Calculated properties

## substitutional Fe on the W site with an adjacent H adatom in freestanding single-layer 2H-WS2
HSE06 results
remark: such sites, shapes and spins missed their lab check
dNN(Fe–S), q = -1: 2.37 angstrom
Bader net charge on iron in charge state -1: 1.13 e
dNN(H–S), q = -1: 1.35 angstrom
h_H above the outer atomic plane (q = -1): 1.10 angstrom
Bader net charge on hydrogen in charge state -1: 0.02 e
net magnetic moment from spin at q = -2: 5 μ_B

## 1T-HfS2 (P-3m1), Fe substitutional on Hf (Fe(Hf))
r2SCAN+rVV10 results
remark: this charge state isn't settled
minimum Fe–S interatomic distance in charge state +1: 2.35 angstrom
off-centre displacement of the Fe atom at charge +1: 0.02 angstrom
minimum Fe–S interatomic distance in charge state 0: 2.35 angstrom
off-centre displacement of the Fe atom at charge 0: 0.01 angstrom
minimum Fe–S interatomic distance in charge state -1: 2.48 angstrom
off-centre displacement of the Fe atom at charge -1: 0.00 angstrom

## hexagonal CdS, Fe at an interstitial site (Fe(i))
DD-RSH-CAM results
remark: the guest may have taken a host atom's site
minimum Fe–S interatomic distance in charge state +3: 2.27 angstrom